Simulation summary

1. gas-phase reaction YCp2(NHMe) → YCp2 + NHMe: a collision-limit estimate on r2SCAN-D4//PBE0-D3(BJ) (remark: not checked against measurements) log10 of the upper-bound first-order rate constant (s⁻¹) in the high-pressure limit at 200 °C -21.0, log10 of the upper-bound first-order rate constant (s⁻¹) in the high-pressure limit at 300 °C -13.9, log10 of the upper-bound first-order rate constant (s⁻¹) in the high-pressure limit at 400 °C -9.0
2. the gas-phase reaction TiCl3(NHiPr) → TiCl3 + NHiPr: a collision-limit estimate on ωB97M(2)//PBE0-D3(BJ) (remark: not checked against measurements) log10 of the upper-bound first-order rate constant (s⁻¹) in the high-pressure limit at 200 °C -17.3, log10 of the upper-bound first-order rate constant (s⁻¹) in the high-pressure limit at 300 °C -10.8, log10 of the upper-bound first-order rate constant (s⁻¹) in the high-pressure limit at 400 °C -6.2
3. gas-phase reaction SbI → Sb + I: a collision-limit estimate on ωB97M(2)//PBE0-D3(BJ) (remark: not checked against measurements) log10 of the upper-bound first-order rate constant (s⁻¹) in the high-pressure limit at 200 °C -7.5, log10 of the upper-bound first-order rate constant (s⁻¹) in the high-pressure limit at 300 °C -3.7, log10 of the upper-bound first-order rate constant (s⁻¹) in the high-pressure limit at 400 °C -1.0
4. gas-phase reaction Ti(OMe)3(OiPr) → Ti(OMe)2(OiPr) + OMe: a collision-limit estimate on ωB97M(2)//PBE0-D3(BJ) (remark: not checked against measurements) log10 of the upper-bound first-order rate constant (s⁻¹) in the high-pressure limit at 200 °C -23.2, log10 of the upper-bound first-order rate constant (s⁻¹) in the high-pressure limit at 300 °C -15.6, log10 of the upper-bound first-order rate constant (s⁻¹) in the high-pressure limit at 400 °C -10.3
5. the gas-phase reaction NiMe2(tmeda) → NiMe(tmeda) + Me, tmeda: tetramethylethylenediamine: a collision-limit estimate on ωB97M-V//PBE0-D3(BJ) (remark: not checked against measurements; unsure, as CCSD(T) disagrees) log10 of the upper-bound first-order rate constant (s⁻¹) in the high-pressure limit at 200 °C -1.2, log10 of the upper-bound first-order rate constant (s⁻¹) in the high-pressure limit at 300 °C 2.5, log10 of the upper-bound first-order rate constant (s⁻¹) in the high-pressure limit at 400 °C 5.0
6. the gas-phase reaction GaBr3(PMe3) → GaBr3 + PMe3: a collision-limit estimate on PBE0-D3(BJ) (remark: not checked against measurements) log10 of the upper-bound first-order rate constant (s⁻¹) in the high-pressure limit at 200 °C 1.4, log10 of the upper-bound first-order rate constant (s⁻¹) in the high-pressure limit at 300 °C 4.4, log10 of the upper-bound first-order rate constant (s⁻¹) in the high-pressure limit at 400 °C 6.5
7. gas-phase reaction GaBr → Ga + Br: a collision-limit estimate on ωB97M-V//PBE0-D3(BJ) (remark: not checked against measurements) log10 of the upper-bound first-order rate constant (s⁻¹) in the high-pressure limit at 200 °C -28.7, log10 of the upper-bound first-order rate constant (s⁻¹) in the high-pressure limit at 300 °C -21.2, log10 of the upper-bound first-order rate constant (s⁻¹) in the high-pressure limit at 400 °C -15.8
8. gas-phase reaction P(nPr)Cl2 → PCl2 + nPr: a collision-limit estimate on ωB97M-V//PBE0-D3(BJ) (remark: not checked against measurements) log10 of the upper-bound first-order rate constant (s⁻¹) in the high-pressure limit at 200 °C -12.3, log10 of the upper-bound first-order rate constant (s⁻¹) in the high-pressure limit at 300 °C -6.7, log10 of the upper-bound first-order rate constant (s⁻¹) in the high-pressure limit at 400 °C -2.8
9. gas-phase reaction Ti(allyl)Cl3 → TiCl3 + allyl: a collision-limit estimate on r2SCAN-D4//PBE0-D3(BJ) (remark: not checked against measurements) log10 of the upper-bound first-order rate constant (s⁻¹) in the high-pressure limit at 200 °C -0.9, log10 of the upper-bound first-order rate constant (s⁻¹) in the high-pressure limit at 300 °C 2.5, log10 of the upper-bound first-order rate constant (s⁻¹) in the high-pressure limit at 400 °C 4.9
10. the gas-phase reaction BF → B + F: a collision-limit estimate on r2SCAN-D4//PBE0-D3(BJ) (remark: not checked against measurements) log10 of the upper-bound first-order rate constant (s⁻¹) in the high-pressure limit at 200 °C -66.6, log10 of the upper-bound first-order rate constant (s⁻¹) in the high-pressure limit at 300 °C -52.2, log10 of the upper-bound first-order rate constant (s⁻¹) in the high-pressure limit at 400 °C -42.0
11. gas-phase reaction NbCl4(OMe) → NbCl4 + OMe: a collision-limit estimate on CCSD(T)//PBE0-D3(BJ) (remark: not checked against measurements) log10 of the upper-bound first-order rate constant (s⁻¹) in the high-pressure limit at 200 °C -17.4, log10 of the upper-bound first-order rate constant (s⁻¹) in the high-pressure limit at 300 °C -11.1, log10 of the upper-bound first-order rate constant (s⁻¹) in the high-pressure limit at 400 °C -6.7
12. gas-phase reaction [CuBr]2 → 2 CuBr: a collision-limit estimate on ωB97M(2)//PBE0-D3(BJ) (remark: not checked against measurements) log10 of the upper-bound first-order rate constant (s⁻¹) in the high-pressure limit at 200 °C -9.0, log10 of the upper-bound first-order rate constant (s⁻¹) in the high-pressure limit at 300 °C -4.5, log10 of the upper-bound first-order rate constant (s⁻¹) in the high-pressure limit at 400 °C -1.4
13. gas-phase reaction InCl2 → InCl + Cl: a collision-limit estimate on ωB97M-V//PBE0-D3(BJ) (remark: not checked against measurements) log10 of the upper-bound first-order rate constant (s⁻¹) in the high-pressure limit at 200 °C -5.3, log10 of the upper-bound first-order rate constant (s⁻¹) in the high-pressure limit at 300 °C -1.7, log10 of the upper-bound first-order rate constant (s⁻¹) in the high-pressure limit at 400 °C 0.8
14. gas-phase reaction Y(dmae)3 → Y(dmae)2 + dmae, dmae: 2-dimethylaminoethoxo: a collision-limit estimate on ωB97M(2)//PBE0-D3(BJ) (remark: not checked against measurements; the functionals disagree widely) log10 of the upper-bound first-order rate constant (s⁻¹) in the high-pressure limit at 200 °C -37.8, log10 of the upper-bound first-order rate constant (s⁻¹) in the high-pressure limit at 300 °C -27.4, log10 of the upper-bound first-order rate constant (s⁻¹) in the high-pressure limit at 400 °C -20.2
15. gas-phase reaction Al(mmp)3 → Al(mmp)2 + mmp, mmp: 1-methoxy-2-methyl-2-propoxo: a collision-limit estimate on ωB97M-V//PBE0-D3(BJ) (remark: not checked against measurements) log10 of the upper-bound first-order rate constant (s⁻¹) in the high-pressure limit at 200 °C -38.2, log10 of the upper-bound first-order rate constant (s⁻¹) in the high-pressure limit at 300 °C -27.7, log10 of the upper-bound first-order rate constant (s⁻¹) in the high-pressure limit at 400 °C -20.4
16. the gas-phase reaction SnMe3(iBu) → SnMe3 + iBu: a collision-limit estimate on ωB97M(2)//PBE0-D3(BJ) (remark: not checked against measurements) log10 of the upper-bound first-order rate constant (s⁻¹) in the high-pressure limit at 200 °C -12.0, log10 of the upper-bound first-order rate constant (s⁻¹) in the high-pressure limit at 300 °C -6.4, log10 of the upper-bound first-order rate constant (s⁻¹) in the high-pressure limit at 400 °C -2.5
17. the gas-phase reaction Hf(OH)(OMe)3 → Hf(OMe)3 + OH: a collision-limit estimate on ωB97M-V//PBE0-D3(BJ) (remark: not checked against measurements) log10 of the upper-bound first-order rate constant (s⁻¹) in the high-pressure limit at 200 °C -41.0, log10 of the upper-bound first-order rate constant (s⁻¹) in the high-pressure limit at 300 °C -30.6, log10 of the upper-bound first-order rate constant (s⁻¹) in the high-pressure limit at 400 °C -23.3
18. gas-phase reaction TeHF → TeH + F: a collision-limit estimate on r2SCAN-D4//PBE0-D3(BJ) (remark: not checked against measurements; spin-orbit coupling is treated only roughly) log10 of the upper-bound first-order rate constant (s⁻¹) in the high-pressure limit at 200 °C -20.8, log10 of the upper-bound first-order rate constant (s⁻¹) in the high-pressure limit at 300 °C -14.4, log10 of the upper-bound first-order rate constant (s⁻¹) in the high-pressure limit at 400 °C -10.0
19. gas-phase reaction Sb(SiMe3)3 → Sb(SiMe3)2 + SiMe3: a collision-limit estimate on ωB97M-V//PBE0-D3(BJ) (remark: not checked against measurements) log10 of the upper-bound first-order rate constant (s⁻¹) in the high-pressure limit at 200 °C -9.6, log10 of the upper-bound first-order rate constant (s⁻¹) in the high-pressure limit at 300 °C -4.3, log10 of the upper-bound first-order rate constant (s⁻¹) in the high-pressure limit at 400 °C -0.7
20. gas-phase reaction MgCp2(NH3) → MgCp2 + NH3: a collision-limit estimate on CCSD(T)//PBE0-D3(BJ) (remark: not checked against measurements; at the collision or kT/h limit) log10 of the upper-bound first-order rate constant (s⁻¹) in the high-pressure limit at 400 °C 13.1
21. gas-phase reaction Co(dmamp)2 → Co(dmamp) + dmamp, dmamp: 1-dimethylamino-2-methyl-2-propoxo: a collision-limit estimate on ωB97M(2)//PBE0-D3(BJ) (remark: not checked against measurements; far from the other functionals) log10 of the upper-bound first-order rate constant (s⁻¹) in the high-pressure limit at 200 °C -34.2, log10 of the upper-bound first-order rate constant (s⁻¹) in the high-pressure limit at 300 °C -24.2, log10 of the upper-bound first-order rate constant (s⁻¹) in the high-pressure limit at 400 °C -17.3
22. the gas-phase reaction GaMe2(NSi2H6) → GaMe2 + NSi2H6, NSi2H6: disilylamido: a collision-limit estimate on CCSD(T)//PBE0-D3(BJ) (remark: not checked against measurements) log10 of the upper-bound first-order rate constant (s⁻¹) in the high-pressure limit at 200 °C -28.1, log10 of the upper-bound first-order rate constant (s⁻¹) in the high-pressure limit at 300 °C -19.8, log10 of the upper-bound first-order rate constant (s⁻¹) in the high-pressure limit at 400 °C -14.0
23. the gas-phase reaction Si(SiH3)Cl3 → SiCl3 + SiH3: a collision-limit estimate on CCSD(T)//PBE0-D3(BJ) (remark: not checked against measurements) log10 of the upper-bound first-order rate constant (s⁻¹) in the high-pressure limit at 200 °C -17.2, log10 of the upper-bound first-order rate constant (s⁻¹) in the high-pressure limit at 300 °C -11.0, log10 of the upper-bound first-order rate constant (s⁻¹) in the high-pressure limit at 400 °C -6.6
24. gas-phase reaction HfCp2F2 → HfCp2F + F: a collision-limit estimate on ωB97M(2)//PBE0-D3(BJ) (remark: not checked against measurements) log10 of the upper-bound first-order rate constant (s⁻¹) in the high-pressure limit at 200 °C -49.0, log10 of the upper-bound first-order rate constant (s⁻¹) in the high-pressure limit at 300 °C -37.4, log10 of the upper-bound first-order rate constant (s⁻¹) in the high-pressure limit at 400 °C -29.3
25. the gas-phase reaction AlCl2Br → AlClBr + Cl: a collision-limit estimate on ωB97M-V//PBE0-D3(BJ) (remark: not checked against measurements) log10 of the upper-bound first-order rate constant (s⁻¹) in the high-pressure limit at 200 °C -36.3, log10 of the upper-bound first-order rate constant (s⁻¹) in the high-pressure limit at 300 °C -27.0, log10 of the upper-bound first-order rate constant (s⁻¹) in the high-pressure limit at 400 °C -20.5
26. the gas-phase reaction S(OEt)2 → S(OEt) + OEt: a collision-limit estimate on r2SCAN-D4//PBE0-D3(BJ) (remark: not checked against measurements) log10 of the upper-bound first-order rate constant (s⁻¹) in the high-pressure limit at 200 °C -6.5, log10 of the upper-bound first-order rate constant (s⁻¹) in the high-pressure limit at 300 °C -1.8, log10 of the upper-bound first-order rate constant (s⁻¹) in the high-pressure limit at 400 °C 1.5
27. gas-phase reaction HfMeCl3 → HfCl3 + Me: a collision-limit estimate on ωB97M-V//PBE0-D3(BJ) (remark: not checked against measurements) log10 of the upper-bound first-order rate constant (s⁻¹) in the high-pressure limit at 200 °C -18.3, log10 of the upper-bound first-order rate constant (s⁻¹) in the high-pressure limit at 300 °C -12.0, log10 of the upper-bound first-order rate constant (s⁻¹) in the high-pressure limit at 400 °C -7.6
28. gas-phase reaction AlCl2(NiPr2) → AlCl2 + NiPr2: a collision-limit estimate on CCSD(T)//PBE0-D3(BJ) (remark: not checked against measurements) log10 of the upper-bound first-order rate constant (s⁻¹) in the high-pressure limit at 200 °C -22.5, log10 of the upper-bound first-order rate constant (s⁻¹) in the high-pressure limit at 300 °C -15.1, log10 of the upper-bound first-order rate constant (s⁻¹) in the high-pressure limit at 400 °C -9.8
29. gas-phase reaction HfCl2(OH)2 → HfCl2(OH) + OH: a collision-limit estimate on ωB97M-V//PBE0-D3(BJ) (remark: not checked against measurements) log10 of the upper-bound first-order rate constant (s⁻¹) in the high-pressure limit at 200 °C -43.2, log10 of the upper-bound first-order rate constant (s⁻¹) in the high-pressure limit at 300 °C -32.7, log10 of the upper-bound first-order rate constant (s⁻¹) in the high-pressure limit at 400 °C -25.3
30. the gas-phase reaction BMe2(CH2tBu) → BMe2 + CH2tBu: a collision-limit estimate on ωB97M-V//PBE0-D3(BJ) (remark: not checked against measurements) log10 of the upper-bound first-order rate constant (s⁻¹) in the high-pressure limit at 200 °C -26.1, log10 of the upper-bound first-order rate constant (s⁻¹) in the high-pressure limit at 300 °C -17.9, log10 of the upper-bound first-order rate constant (s⁻¹) in the high-pressure limit at 400 °C -12.2
31. gas-phase reaction [SrI2]2 → 2 SrI2: a collision-limit estimate on r2SCAN-D4//PBE0-D3(BJ) (remark: not checked against measurements) log10 of the upper-bound first-order rate constant (s⁻¹) in the high-pressure limit at 200 °C -4.1, log10 of the upper-bound first-order rate constant (s⁻¹) in the high-pressure limit at 300 °C -0.1, log10 of the upper-bound first-order rate constant (s⁻¹) in the high-pressure limit at 400 °C 2.8
32. gas-phase reaction ZrF3(OH) → ZrF3 + OH: a collision-limit estimate on PBE0-D3(BJ) (remark: not checked against measurements) log10 of the upper-bound first-order rate constant (s⁻¹) in the high-pressure limit at 200 °C -40.5, log10 of the upper-bound first-order rate constant (s⁻¹) in the high-pressure limit at 300 °C -30.5, log10 of the upper-bound first-order rate constant (s⁻¹) in the high-pressure limit at 400 °C -23.4